Calculated properties

At the r2SCAN meta-GGA level, ordered MgS₀.₈Te₀.₂ in I4̄ shows a maximum zone-centre phonon frequency ω_max of the modelled cell of 338.3 cm⁻¹.
At the r2SCAN meta-GGA level, AgInSn in Ima2 (remark: doubtful: the k-mesh, or the interpolation on it, may be too coarse) shows a maximum zone-centre phonon frequency ω_max of the modelled cell of 157.2 cm⁻¹.
At the r2SCAN meta-GGA level, PTaO₄ in Amm2 shows a maximum zone-centre phonon frequency ω_max of the modelled cell of 1118 cm⁻¹.
At the GGA-PBEsol level, Y₂O₃ (yttria) in C2/m (same cell size and shape as Nd₂O₃) shows a maximum zone-centre phonon frequency ω_max of the modelled cell of 536.0 cm⁻¹.
According to GGA-PBEsol, Rb₂P₃N₃ in Fmmm has a maximum zone-centre phonon frequency ω_max of the modelled cell of 1371 cm⁻¹.
At the PET-OMat-S+D3(BJ) (machine-learned potential) level, ordered Ba₀.₈₇₅Ca₀.₁₂₅O in P6̄m2 shows a maximum zone-centre phonon frequency ω_max of the modelled cell of 439.1 cm⁻¹.
According to PET-OMat-S (machine-learned potential), ZrSi₂C₃ in Imm2 has a maximum zone-centre phonon frequency ω_max of the modelled cell of 774.3 cm⁻¹.
At the HSE06 hybrid DFT level, ordered KLiS₀.₅Te₀.₅ in P4mm shows a maximum zone-centre phonon frequency ω_max of the modelled cell of 400.1 cm⁻¹.
At the r2SCAN meta-GGA level, BaCaGe4O10 in P1 shows a maximum zone-centre phonon frequency ω_max of the modelled cell of 847.5 cm⁻¹.
At the r2SCAN meta-GGA level, SnCdAgCuSSe₃ in P1 shows a maximum zone-centre phonon frequency ω_max of the modelled cell of 311.6 cm⁻¹ and an E_mix (ref. Ag₂CdSnSSe₃ and Cu₂CdSnSSe₃, both Cm) of -1.425 meV/atom.
According to SevenNet-0 (machine-learned potential), SrCo3Al2 in P6/mmm has a maximum zone-centre phonon frequency ω_max of the modelled cell of 391.7 cm⁻¹.
At the MACE-MPA-0 (machine-learned potential) level, PtPdSb₂ in P3̄m1 shows a maximum zone-centre phonon frequency ω_max of the modelled cell of 173.8 cm⁻¹.
According to r2SCAN meta-GGA, Ge₂C₃ in C2/m has a maximum zone-centre phonon frequency ω_max of the modelled cell of 929.2 cm⁻¹.
At the MACE-MPA-0 (machine-learned potential) level, NbMg₄S₄O in Cm shows a maximum zone-centre phonon frequency ω_max of the modelled cell of 370.0 cm⁻¹.
At the HSE06 hybrid DFT level, ordered Mg₀.₅Hg₀.₅Te₀.₇₅Se₀.₂₅ in Cm shows a maximum zone-centre phonon frequency ω_max of the modelled cell of 284.1 cm⁻¹ and an E_mix (ref. MgHgSe₂ and MgHgTe₂, both Cm) of -8.916 meV/atom.
At the PET-MAD-S 1.6 (machine-learned potential) level, PbRbSbBr₅Cl in P1 shows a maximum zone-centre phonon frequency ω_max of the modelled cell of 197.3 cm⁻¹ and an E_mix (ref. RbPbSbCl₆ and RbPbSbBr₆, both P312) of -0.937 meV/atom.
At the r2SCAN meta-GGA level, AlNaPoTe in Ima2 shows a maximum zone-centre phonon frequency ω_max of the modelled cell of 327.3 cm⁻¹ and an E_mix (ref. NaAlPo₂ and NaAlTe₂, both I4/mcm) of 3.163 meV/atom.
According to r2SCAN meta-GGA, Ba₃SiSe₃SO in Cm has a maximum zone-centre phonon frequency ω_max of the modelled cell of 884.1 cm⁻¹ and an E_mix (ref. Ba₃SiS₄O and Ba₃SiSe₄O, both R3m) of -3.412 meV/atom.
According to PBE0, CsLiAg2Br4 in I222 has a maximum zone-centre phonon frequency ω_max of the modelled cell of 289.2 cm⁻¹.
According to HSE06 hybrid DFT, ordered Al₀.₂₅In₀.₇₅O in Amm2 has a maximum zone-centre phonon frequency ω_max of the modelled cell of 657.4 cm⁻¹ and an E_mix (ref. InO and AlO, both I4/mmm) of -15.94 meV/atom.
At the EAM (force field) level, Pd4Au in Fmmm shows a maximum zone-centre phonon frequency ω_max of the modelled cell of 201.1 cm⁻¹.
At the r2SCAN meta-GGA level, Sc₅LaO₉ in Cm shows a maximum zone-centre phonon frequency ω_max of the modelled cell of 674.8 cm⁻¹.
At the GFN1-xTB (tight binding) level, InAs in Cmc21 shows a maximum zone-centre phonon frequency ω_max of the modelled cell of 232.2 cm⁻¹.
At the r2SCAN meta-GGA level, ordered Zn₀.₅Cd₀.₅Te in Pmc2₁ shows a maximum zone-centre phonon frequency ω_max of the modelled cell of 176.2 cm⁻¹.
According to GGA-PBEsol, In3AlAsP3 in Pmm2 has a maximum zone-centre phonon frequency ω_max of the modelled cell of 401.0 cm⁻¹ and an E_mix (ref. In₃AlP₄ and In₃AlAs₄, both Pmm2) of 4.321 meV/atom.
According to PET-OMat-S (machine-learned potential), Zn₃Cd₂Rh in P4/mmm has a maximum zone-centre phonon frequency ω_max of the modelled cell of 208.3 cm⁻¹.
According to r2SCAN meta-GGA, ordered K₀.₅Na₀.₅CdAs in P4mm has a maximum zone-centre phonon frequency ω_max of the modelled cell of 179.5 cm⁻¹.
According to HSE06 hybrid DFT, Mg₃O₂Se in Cc has a maximum zone-centre phonon frequency ω_max of the modelled cell of 546.1 cm⁻¹.
According to r2SCAN meta-GGA, MgHgS2 in Pmn21 has a maximum zone-centre phonon frequency ω_max of the modelled cell of 350.2 cm⁻¹.
At the HSE06 hybrid DFT level, ordered MgAu₂Se₀.₅S₃.₅ in P1 shows a maximum zone-centre phonon frequency ω_max of the modelled cell of 381.5 cm⁻¹ and an E_mix (ref. MgAu₂Se₄ and MgAu₂S₄, both I41/a) of 1.950 meV/atom.
According to PET-OMAD-S (machine-learned potential), AgPd₂SrBa in C2 has a maximum zone-centre phonon frequency ω_max of the modelled cell of 161.4 cm⁻¹ and an E_mix (ref. Sr₂Pd₂Ag and Ba₂Pd₂Ag, both Immm) of 8.430 meV/atom.
At the vdW-DF-C09 level, Sr4O3 in P-43m shows a maximum zone-centre phonon frequency ω_max of the modelled cell of 373.6 cm⁻¹.